First-principles data

Calculations on AlB$_3$C$_3$ (P6$_3$22) (elements: metals) with r2SCAN yield a minimum anti-site pair energy of 1.85 eV.

With HSE06+D3, we obtain for BaSrAsF (P2$_1$/c) a V/N of 26.6 Å3/atom.

Calculations on the (11-21) surface of Na3NiAg2Sn3 (P-62m) (no spin) with r2SCAN yield a surface energy σ of 0.55 J m-2.

Calculations on Ac2Hf2O7 (Fd-3m) with HSE06 yield a formation energy of -3.64 eV/atom.

With LDA, we obtain for the (001) surface of Ni5AlP (P4/mmm) (no spin) a surface energy σ of 2.51 J m-2.

Calculations on LaScGe (I4/mmm) with PBEsol yield a formation energy of -0.74 eV/atom.

Calculations on WBeSi$_{10}$C$_{12}$ (P$\bar{4}$2m) with r2SCAN yield a shear modulus G of 165 GPa and a Young's modulus of elasticity of 396 GPa.

With r2SCAN, we obtain for BaMgH$_3$Cl (Pnma) a net spin moment of 0.00 Bohr magnetons per atom.

Calculations on SrPb$_2$Bi (Cmcm) with r2SCAN+rVV10 yield a formation energy of -0.43 eV/atom.

Calculations on Zn$_2$Sn$_3$Sb$_2$O$_{13}$(101) surface (P$\bar{1}$) with r2SCAN yield a surface energy σ of 1.44 J m-2.

With r2SCAN+rVV10, we obtain for Ag$_8$Cd$_3$MnSn$_4$Te$_{12}$S$_4$ (Pm) a net spin moment of 0.00 Bohr magnetons per atom.

Calculations on Cs6Cu3MnTa2Se4S8 (Fddd) with r2SCAN (remark: the magnetic order is undecided) yield a net spin moment of 0.00 Bohr magnetons per atom.